Calculated properties

HSE06 hybrid DFT gives Hf on Al's site next to Ti on Al's site in wurtzite AlN [P63mc] (charge 0, spin 1, about C1 symmetry, nucleus: Al with 4 N at 1.82 to 1.90 Å, 3.23 Å from the atom with the most spin) (remark: the isotropic part lacks core polarization) an a_iso(²⁷Al) of 21.1 MHz and a ²⁷Al dipolar hyperfine coupling b (A∥ = a_iso + 2b) of 1.28 MHz.
PBEsol on HSE06 geometries predicts that Bi on Al's site in alpha-Al2O3 [R-3c] (charge +1, spin 1/2, about C3 symmetry, nucleus: Al with 6 O at 1.80 to 1.98 Å, 2.96 Å from the atom with the most spin, mean of 3 alike) (remark: the isotropic part lacks core polarization) has an a_iso(²⁷Al) of -4.28 MHz and a ²⁷Al dipolar hyperfine coupling b (A∥ = a_iso + 2b) of 0.29 MHz.